We ran PBEsol on Ca3Fe2O9Pb (P-3m1, No. 164) (at the lattice parameters of Ba3Fe2PbO9) and found that its lowest optical phonon at the zone centre (negative if imaginary) is -181.8 cm⁻¹.

We ran r2SCAN+SOC on ordered Ta0.5Nb2.5In (I4/mmm, No. 139) and found that its density of states within about 0.2 eV of the Fermi level is 0.565 states/eV per atom.

When O8P2SrTa (C2/m, No. 12) (ε_biax = -1% in the (001) plane) is calculated with PBEsol, the density of states within about 0.4 eV of the Fermi level is 0.416 states/eV per atom, the energy relative to the unstrained cell is 0.751 meV/atom and the mean in-plane stress, positive in tension is -0.896 GPa.

We ran PBEsol on CCaFO3Rb (P-6m2, No. 187) (at the lattice parameters of RbSrCO3F) (remark: without LO-TO splitting) and found that its highest zone-center phonon frequency is 1430 cm⁻¹.

When TaS2 (R-3m) (+2.25% shear strain between [11-20] and [1-100]) is calculated with rev-vdW-DF2, the density of states within about 0.2 eV of the Fermi level is 0.504 states/eV per atom, the mean Fermi velocity is 5.255 10⁵ m/s, the energy relative to the unstrained cell is 2.035 meV/atom and the shear stress is 1.492 GPa.

When BaPdPt2O6 (Cmmm) is calculated with PBEsol+DMFT, the largest lasting moment of a d shell in the paramagnet is 0.000 μB and the largest instantaneous moment of a d shell is 0.851 μB.

We ran r2SCAN on NiMn (R-3m) and found that its net magnetic moment is 2.07 μB per atom.

When As2S2Se2Sr (P1, No. 1) is calculated with PBEsol (remark: doubtful), the hole mass (harmonic mean over directions) is 1.071 m_e.